| Formula | Symmetry | Case | Method | Calculated E_g^dir [eV] |
|---|---|---|---|---|
| C6H8N2O2 | P21/c, #14 | - | RS-DDH | 4.569 |
| InGaMgO4 | R3m, #160 | +1.6% biaxial strain in the (0001) plane, other dimensions held | r2SCAN meta-GGA | 2.640 |